First-principles data

[HSE06] fluorite-type lutetium dihydride (space group Fm-3m, #225), r2SCAN structure: areal ballistic conductance for transport normal to the (001) plane = 0.496 ×10¹⁵ S/m², areal ballistic conductance for transport normal to the (110) plane = 0.535 ×10¹⁵ S/m², areal ballistic conductance for transport normal to the (111) plane = 0.567 ×10¹⁵ S/m²
[r2SCAN on r2SCAN+rVV10 geometries] am-SiO2 with a surface concentration of 4.1 Si-CH3 moieties per nm², reacted atomic O (turned into CH3O (with CH3 from the slab, on Si)), coverage 0.69 per nm² (remark: one small patch, and a learned potential made the glass; other products may be lower): ΔE_vac relative to the adsorbate-free surface = 0.16 eV
[PBEsol on r2SCAN+rVV10 geometries] a free-standing (001) film of 6 cation layers cut from monoclinic (P21/c) Hf0.5Zr0.5O2, Hf and Zr in alternate planes, with 1 × (3 O replaced by 2 N) on each face per 27 Å² cell (remark: not checked against measurements): surface energy σ (mean of both faces, relative to the crystal and free NH3 and H2O at 0 K) = 4.65 J/m2, E_form referenced to monoclinic P21/c bulk and free molecular NH3 and H2O at 0 K = 1286.3 meV per cation, total energy of the corresponding bulk phase relative to the bulk m-phase (P21/c) = 0.1 meV per cation, ΔE_rxn for the bare film reacting with NH3 to release H2O, per 3 O exchanged for 2 N (negative = exothermic) = 5.028 eV, absolute vacuum-level difference between the two surfaces = 0.04 eV
[r2SCAN+rVV10] single V atom on free-standing ML 1H-MoS2 with one empty S column, at the transition state for passing through: distance from the sheet's mid-plane = 0.00 Å, net Bader charge of V = 1.12 e, V magnetic moment (Hirshfeld) = 0.49 μB, M_tot = 1 μB, shortest V–Mo distance d_min = 2.07 Å, shortest V–S distance d_min = 2.21 Å
[HSE06] near-interfacial V_O in model 2 of an amorphous SiO2/InGaZnO4 bilayer, both layers amorphous, 0.5 Å into the amorphous InGaZnO4 from interface 2, at a site bonded to 2 In + 1 Si (remark: one site in one model): net spin moment of the cell at charge 0 = 0.00 μB, shortest interatomic distance across the vacant site, Si-In, for charge state q = 0 = 2.67 Å
[RPBE//rev-vdW-DF2] Al/Ru-terminated RuAl(110) with an adlayer of Cl atoms, 1.01 nm² cell (remark: not checked against measurements): ΔEf per adsorbate at 10.9 nm^-2 vs. Cl2(g), mean = -1.22 eV, ΔEf per adsorbate at 11.8 nm^-2 vs. Cl2(g), mean = -1.08 eV
[harmonic transition-state theory on RPBE//rev-vdW-DF2] the reaction SiCl2* → SiCl* + Cl* on Co/Si-terminated CoSi(100) (remark: the saddle has no imaginary mode on a rigid slab): log10 kf(200 °C) in s⁻¹ = 10.5, log10 kf(300 °C) in s⁻¹ = 10.8, log10 kf(400 °C) in s⁻¹ = 11.1, 300 °C reverse rate constant per site at unit coverages, log10(k/s⁻¹) = 10.6, log10 of the reaction probability per incident gas molecule at 300 °C = 0.0
[PBEsol on HSE06 geometries] monoclinic hafnium oxide (space group P21/c, #14), In_Hf center, charge 0, spin 1/2, about C1 symmetry, nucleus: Hf with 7 O at 2.03 to 2.27 Å, 4.68 Å from the atom with the most spin (remark: a lower, rearranged state exists; the isotropic part lacks core polarization): isotropic hyperfine coupling constant of ¹⁷⁷Hf = 9.20 MHz, dipolar ¹⁷⁷Hf hyperfine coupling constant T (A∥ = a_iso + 2T) = 1.06 MHz
[rev-vdW-DF2] HI(a) → H(a) + I(a) dissociation step on the Hf/N-terminated HfN(100) facet (remark: this method missed its lab check; probably too high; no saddle, as the path falls straight to the products; a reactant or product has no intact minimum): E_max(proposed path) − E(gas-phase reactant) = -0.61 eV
[HSE06 + Boltzmann transport with a constant mean free path] spinel CuRh2S4, r2SCAN structure (remark: the same calculation in r2SCAN missed its lab check; the mean Hall coefficient's sign depends on the scattering that is assumed): ordinary RH at 295 K (low-field limit, negative if electron-like) = -3.08 ×10⁻¹⁰ m³/C
[transition-state theory on ωB97M-V//r2SCAN+rVV10] amorphous Al2O3 with 7.2×10¹⁴ OH/cm², reaction O-H* + AlMe3 → O-AlMe2* + CH4 (AlMe3 = trimethylaluminium) at a full inhibitor layer of acetic acid (bound by AcOH + OH* → C2H3O2* + H2O; 5.4 per nm²), 1.11 nm² cell, gas at 10 Pa (remark: not checked against measurements; from a constrained structure, not a true saddle; one patch of a glass that a learned potential made; the reference layer relaxed to a lower form; the slab has a lower form; with estimated vibrations): log10(r_net / s⁻¹) per site at 150 °C, competing reactions neglected = -1.7, log10(r_net / s⁻¹) per site at 250 °C, competing reactions neglected = -0.7, log10(r_net / s⁻¹) per site at 350 °C, competing reactions neglected = -0.8
[ωB97X-D3(BJ)] gaseous Mo(iPrCp)2⁺, quartet, cation of: bis(isopropylcyclopentadienyl)molybdenum: ZPE correction = 9.280 eV
[rev-vdW-DF2] SH_Se defect in free-standing single-layer 2H-MoSe2: equilibrium charge state at midgap = 1 e
[PBEsol ΔSCF on r2SCAN+rVV10 geometries] bare TiN(100), O atom (bonded to 2 O) of intact adsorbed O3, coverage 0.86 per nm² (remark: its lab check passed, but had no case like this; at best metastable, as a reacted form is lower): O 1s binding energy (referenced to the Fermi level, calibrated to one measured line) = 532.92 eV
[ωB97M-V//ωB97X-D3(BJ)] the gas-phase dissociative electron attachment e⁻ + ReF3 → ReF2 + F⁻ (remark: not checked against measurements): thermodynamic threshold (T = 0 K) = 1.49 eV
[r2SCAN ΔSCF] monoclinic zirconia (space group P21/c, #14), H_i-Al_Zr associate, charge 0, atom: Al with 6 O at 1.87 to 2.13 Å, part of the defect (remark: such values missed their lab check, which had only other elements): Al 2p core-level shift with respect to Al_Zr in the -1 charge state = 0.15 eV, Al 2p BE shift due to initial-state effects, relative to the Al-on-Zr defect at q = -1 = 0.13 eV, final-state component of the Al 2p CLS (vs. Al_Zr with q = -1) = 0.02 eV
[r2SCAN] amorphous indium gallium oxide (In:Ga = 1:5 in atomic ratio) with interstitial oxygen, charge -2, as an oxide ion, with O bonded to Ga at 1.85 Å, Ga at 1.94 Å, Ga at 2.01 Å (remark: a learned potential made the glass): highest harmonic wavenumber of the defect with the host atoms frozen = 644 1/cm, net Bader charge of that oxygen atom = -1.30 e
[PBEsol] BaPd4B (space group Pnma, #62), r2SCAN structure, axes b < a < c: areal ballistic conductance for transport normal to the (001) plane = 0.170 ×10¹⁵ S/m², areal ballistic conductance for transport normal to the (100) plane = 0.349 ×10¹⁵ S/m², areal ballistic conductance for transport normal to the (010) plane = 0.236 ×10¹⁵ S/m², areal ballistic conductance for transport normal to the (110) plane = 0.285 ×10¹⁵ S/m², areal ballistic conductance for transport normal to the (101) plane = 0.319 ×10¹⁵ S/m², areal ballistic conductance for transport normal to the (011) plane = 0.227 ×10¹⁵ S/m²
[r2SCAN ΔSCF on HSE06 geometries] SiO2/GaN structure with polar interfaces, Si atom (bonded to 4 O at 1.59 to 1.76 Å; 1.8 Å from the defect's centre; 4.3 Å into the amorphous SiO2 from the interface at the Ga face (0001) of GaN) at an O vacancy (charge +2; 4.4 Å into the amorphous SiO2 from the interface at the Ga face (0001) of GaN) in a stack (remark: atoms' shifts narrowly missed their lab check; one small model of the interface; includes a wider rearrangement of the stack; atoms move off their sites; the defect has rebonded away from its first site; the frozen core made Si's shifts 12% too large in test molecules): Si 2p core-level shift (CLS) referenced to the same atom in the defect-free cell = 1.33 eV
[HSE06 on r2SCAN geometries] amorphous oxide with a metal composition of In:Ga:Zn = 3:1:1, Zn atom (bonded to 5 O; 3.15 Å from the defect) at an O vacancy (charge 0; the missing O was bonded to 2 In and 2 Zn; nearest metals In at 1.8 Å, Zn at 2.0 Å, Zn at 2.1 Å, In at 2.4 Å and Zn at 3.2 Å) (remark: such values missed their lab check; a learned potential made the glass): ⁶⁷Zn quadrupole coupling C_Q (eQV_zz/h) = -26.0 MHz
[B3LYP-D4/C-PCM] fourth intermediate in the aqueous cleavage of the Si-O bond of SiF3-OGe(OH)3 (a cluster model of SiGe's oxide) by H3PO4, 3 further explicit waters, etchant at 1 mol/L, associative path; at this point: adduct: d(Si–O) for the bond to the leaving group = 1.998 Å
[rev-vdW-DF2//r2SCAN+rVV10] bare W(110), reaction SiH3(NSi2H6) → SiH2(NSi2H6)* + H* at a full inhibitor layer of (dimethylamino)trimethylsilane (bound by SiMe3(NMe2) → SiC5H14N* + ½ H2; 2.0 per nm²), less one molecule per cell,, 1.48 nm² cell (remark: not checked against measurements): transition-state level, with the zero of energy at the separated reactants = -5.95 eV, reaction barrier from the adsorbed state = 0.06 eV, shift of the transition-state energy by the inhibitor, inhibited less uninhibited surface, each at its best site = 0.04 eV, reaction energy from the separated reactants to the adsorbed products = -6.32 eV
[HSE06] P21/c-phase ZrO2 with 6.25% of cation sites Gd, 3.12% of cation sites Ce and 1.56% of O sites vacant to compensate charge, stress-free, one quasi-random Zr29Gd2CeO63 cell: mean static dielectric constant at fixed strain = 20.1, smallest eigenvalue of the static εr tensor at zero strain change = 17.3, intermediate principal low-frequency dielectric constant at constant strain, ionic plus electronic = 20.8, highest principal static k value at fixed strain = 22.2
[r2SCAN + Boltzmann transport with a constant relaxation time] K2Hg7 (space group P-3m1), r2SCAN structure (remark: this method missed its lab check on Hall coefficients for a constant mean free path): 295 K ordinary Hall coeff. (low field, B along a, − for electrons, + for holes) = -1.84 ×10⁻¹⁰ m³/C, RH (ordinary, B → 0, B ∥ c, T = 295 K, negative if electron-like) = 3.74 ×10⁻¹⁰ m³/C, direction-averaged initial slope dρ_H/dB of the ordinary Hall resistivity at 295 K (negative if electron-like) = 0.015 ×10⁻¹⁰ m³/C